Calculated properties

Q: What does BEEF-vdW on rescaled rev-vdW-DF2 geometries give for Sb in place of one Ru atom 2.1 Å below the Al/Ru-terminated RuAl(110) surface (remark: the same calculation in rev-vdW-DF2 missed its lab check on pure metals)?
A: The substitution energy E_sub with SbH3 gas minus 3/2 H2 as the Sb reservoir and solid Ru as the Ru reservoir is -0.12 eV and the E_seg (vs. equivalent site 4.2 Å deep, negative when this site is preferred) is -0.56 eV.

Task: estimate the HSE result for B on C's site next to S on C's site in 4H-SiC (space group P63mc) (4H polytype, charge 0, spin 1/2, on the hexagonal site of C and the quasi-cubic site of C, about C1 symmetry, nucleus: C with 4 Si at 1.88 to 1.89 Å, 3.56 Å from the atom with the most spin) (remark: probably depends on the cell's size).
Answer: A_iso(¹³C) 27.6 MHz, anisotropic ¹³C HFC A_aniso (A∥ = A_iso + 2A_aniso) 0.16 MHz, Voronoi atomic spin population ρ 0.005 electrons and l = 0 projected spin population in the atom's PAW sphere 0.004 electrons

Task: estimate the HSE06-D3(BJ)//r²SCAN+rVV10 result for a neutral P atom on As's site in (2×2) reconstruction of clean InAs(111)B (1.92 nm² supercell) (remark: r2SCAN+rVV10 missed its lab check).
Answer: segregation energy to the adatom position, referenced to the fifth layer (negative if favorable) 0.11 eV, segregation energy from the fifth atomic layer to a top-layer site that bears an adatom (negative if favourable) 0.01 eV, ΔE(5 → 1, threefold site) for segregation between atomic layers (negative if favourable) 0.17 eV and energy change on moving the solute from the fifth to the third atomic layer (negative if favourable) -0.07 eV

Task: estimate the GGA-PBEsol result for AlAs (space group F-43m) (under a constant hydrostatic tension of 2 GPa, in tension along [111], other stresses relaxed, stress and strain counted from the hydrostatic state).
Answer: Cauchy stress at 1% tensile strain 1.18 GPa, Cauchy stress at 2.5% tensile strain 2.90 GPa, Cauchy stress at 5% tensile strain 5.61 GPa, Cauchy stress at 7.5% tensile strain 8.00 GPa, Cauchy stress at 10% tensile strain 9.96 GPa and Cauchy stress at 12.5% tensile strain 11.4 GPa

Q: What does transition-state theory with Eckart tunneling on r²SCAN-D4//ωB97X-D3(BJ) (ωB97X-V for some structures) give for the gas-phase ligand exchange WCl6 + Al(N(CH3)2)3 → W(N(CH3)2)Cl5 + Al(N(CH3)2)2Cl (remark: not checked against measurements)?
A: The log10 of the bimolecular rate constant in cm³/(molecule·s) at 100 °C (high-pressure limit) is -13.6, the log10 of the bimolecular rate constant in cm³/(molecule·s) at 200 °C (high-pressure limit) is -14.2, the log10 of the bimolecular rate constant in cm³/(molecule·s) at 300 °C (high-pressure limit) is -14.5 and the log10 of the bimolecular rate constant in cm³/(molecule·s) at 400 °C (high-pressure limit) is -14.7.

Task: estimate the RPBE on rescaled r²SCAN geometries result for a free-standing (110) nanofilm (thickness 2.29 nm) of OsSi (space group Pm-3m, No. 221) (thickness of 11 atomic planes).
Answer: Fermi-level DOS per atom 0.307 states/(eV atom)

Task: estimate the PBEsol ΔSCF on r²SCAN geometries result for Ga on Si's site next to interstitial Na in α-quartz SiO2 (space group P3221) (charge 0, atom: Ga with 4 O at 1.78 to 1.85 Å, part of the defect) (remark: such values missed their lab check, which had only other elements).
Answer: Ga 2p binding energy minus that of gallium substituting for silicon in charge state -1 1.22 eV

Q: What does GGA-PBEsol give for ZrO2:Y,Cl (antipolar Pbca, Y = 3.12% of cations, Cl = 1.56% of anions) (zero pressure, one Zr31YO63Cl SQS) (remark: not checked against measurements)?
A: The calculated band gap (counting any defect levels) is 3.75 eV.

Task: estimate the r²SCAN on r²SCAN+rVV10 geometries result for a C atom (bonded to H, N and C; one of 2 alike) of intact adsorbed pyridine on aminated monoclinic HfO2(001), with 3.8 bridging NH2 and 3.8 bridging OH per nm² (coverage 0.95 per nm²) (remark: the surface is metastable, as it has a lower form).
Answer: ground-state q_Bader(C) 0.54 e

Task: estimate the rev-vdW-DF2 result for Sn(NMe2)4 adsorbed on bare θ-TaN(0001), ending in Ta (coverage 1.12 per nm², intact) (remark: the same calculation in r2SCAN+rVV10 missed its lab check; the surface is metastable, as it has a lower form; at best metastable, as a reacted form is lower in r2SCAN+rVV10).
Answer: binding energy to the surface (negative if bound) -1.04 eV

Q: What does LDA on r²SCAN+rVV10 geometries give for a slab of Pca2_1 Hf0.5Zr0.5O2(111) in contact on both sides with the (111) surface of short-circuited platinum electrodes (6 cation planes thick, ordered alloy, fcc Pt strained to fit the film, abrupt single-domain model, polarization counted from cubic fluorite, with 1/2 O removed for each outermost cation at its top interface, at the top electrode) (remark: the same calculation in r2SCAN+rVV10 missed its lab check; an electrode reconstructed; includes any change in the interface's bonding)?
A: The change in electron Schottky barrier height on polarization reversal (P away from minus toward the electrode) is -0.06 eV.

Q: What does transition-state theory on rev-vdW-DF2//r²SCAN+rVV10 give for the etch step (*N)2(*NH)Si(NH2) + HI(g) → (*N)2(*NH)SiI + NH3(g) (HI replacing NH2) on beta-Si3N4 (0001) surface bearing 6.0 NH2 and 6.0 NH per nm² (1.50 nm² supercell) (remark: r2SCAN+rVV10 missed its lab check on barriers; a higher saddle may lie on the way; the saddle covers only a later part of the step; the saddle may be that of another motion)?
A: The log10 k (k in s⁻¹) at 25 °C, starting from the adsorbed state is -16.6, the log10 k (k in s⁻¹) at 250 °C, starting from the adsorbed state is -3.5 and the log10 k (k in s⁻¹) at 600 °C, starting from the adsorbed state is 3.5.

Q: What does PBE0-D3(BJ)//ωB97X-D3(BJ) give for the gas-phase conversion of MoOF4 to MoO(OOH)F3 via protonolysis by H2O2 with release of HF (remark: the same calculation in ωB97M-V missed its lab check on activation energies)?
A: The singlet TS enthalpy relative to isolated reactants (T = 298 K) is 30.2 kJ mol⁻¹.

Task: estimate the GGA-PBEsol result for a single Co adatom on Cr-substituted Ta(110) (Cr in 1/4 of the top layer) (remark: the same calculation in r2SCAN+rVV10 missed its lab check on metal adatoms; functionals disagree on its spin; the added element's arrangement is assumed).
Answer: E_b of the adatom relative to the free atom (negative = bound) -5.708 eV

Q: What does transition-state theory on RPBE//r²SCAN+rVV10 give for the reaction OH* + H* → O* + H2(g) (elimination from an adsorbed fragment; the group's H leaves with the other site's H) at two bonded surface atoms (In-OH and N-H) on otherwise unpassivated InN(10-10) surface (1.61 nm² supercell) (remark: not checked against measurements; a spin crossing wasn't calculated; the surface rearranged as it relaxed)?
A: The log10 of the rate constant in s⁻¹ from the start of the path at 400 °C is -21.0, the log10 of the rate constant in s⁻¹ from the start of the path at 550 °C is -14.7 and the log10 of the rate constant in s⁻¹ from the start of the path at 700 °C is -10.3.

Task: estimate the HSE06 on r²SCAN geometries result for an O atom (bonded to 4 Zn; 2.92 Å from the defect) at an O vacancy holding one H (charge -1; as H on metal; the missing O was bonded to 1 In and 3 Zn; nearest metals Zn at 1.9 Å, Zn at 2.0 Å, Zn at 2.1 Å, In at 2.6 Å and Zn at 3.1 Å) in amorphous In-Zn oxide (In:Zn = 1:5) (remark: such values missed their lab check; a learned potential made the glass; metals trap two of the electrons, and in HSE06 such forms are almost never as stable as charge +1).
Answer: C_Q(¹⁷O) 0.69 MHz